Calculated properties

Q: What does r2SCAN+rVV10 give for calcium ferrite-type CaAl2O4 (Pnma)?
A: The net moment is 0.0 μB per atom.

Q: What does r2SCAN meta-GGA give for the (11-23) surface of W2Mn3Si (P63/mmc)?
A: The surface energy is 2.8 J/m².